Calculated properties

Task: estimate the DFT (r2SCAN) result for FeSi2 (Fm-3m).
Answer: mass per unit volume 4.877 g/cm^3, nearest-neighbor distance averaged over all atoms 2.314 Å, lattice parameter a 5.343 Å and closest interatomic contact involving iron 2.314 Å
Measurements on it find a = 5.43 Å (γ, cubic CaF2 type, metastable phase). Measurements on FeSi2 (Cmce) find a density of 4.74 g/cm³.

Q: What does hybrid DFT (HSE06) give for orthorhombic Mn-Pd-Ni compound Mn₃PdNi₄ (Pmm2) (remark: not the ground state)?
A: The calculated band gap is 0.00 eV.

Task: estimate the PET-OMat-S (machine-learned potential) result for monoclinic LaRuPbSi (lanthanum ruthenium lead silicide) (P2₁/m) (uniaxial strain ∥ [010]: +2%).
Answer: E_strain 3.075 meV per atom and tension-positive uniaxial stress 2.133 GPa

Task: estimate the DFT (r2SCAN) result for monoclinic Ti₄Pb₂O₉F₂ (C2/m) (under biaxial strain of -2% in the (010) plane).
Answer: maximum distance from O to its first-shell neighbors 2.035 Å and out-of-plane strain ε⊥ for the (010) orientation 1.426 %

Q: What does PET-OMat-S (machine-learned potential) give for tetragonal Nb-Al compound NbAl₈ (I4/mmm)?
A: The C11 is 92.84 GPa, the C12 is 134.1 GPa, the C13 is 58.46 GPa, the C33 is 154.3 GPa and the C44 is 16.14 GPa.

Q: What does hybrid DFT (HSE06) give for rhombohedral RbK₂Cu₃Sb₂ (rubidium potassium copper antimonide) (R-3m)?
A: The calculated band gap is 1.82 eV.

Task: estimate the r2SCAN+D3(BJ) result for triclinic C₁₈H₁₀S₄ (P-1) (6 GPa).
Answer: directionally averaged hole effective mass (harmonic mean) 0.666 m_e

Task: estimate the hybrid DFT (HSE06) result for MgLa2Zn3Al4 (P-4m2).
Answer: lowest zone-center optical phonon frequency (negative if imaginary) 76.18 1/cm

Task: estimate the SCAN result for orthorhombic Al₄Ga₂AsSb₅ (Pmm2) (remark: doubtful: it includes the strain energy of another functional's geometry).
Answer: E_form -0.22 eV atom⁻¹

Q: What does DFT-PBEsol give for orthorhombic Pd₅P (palladium phosphide) (Cmme)?
A: The lowest zone-center optical phonon frequency (negative if imaginary) is -108.5 1/cm.

Q: What does DFT (r2SCAN) give for CeAgCd (P-62m) (on the lattice of CeCuCd)?
A: The density of states within about 0.2 eV of the Fermi energy is 1.538 states/eV per atom.

Q: What does hybrid DFT (HSE06) give for orthorhombic Na₂MgI₄ (sodium magnesium iodide) (Cmmm)?
A: The E_form is -1.38 eV atom⁻¹.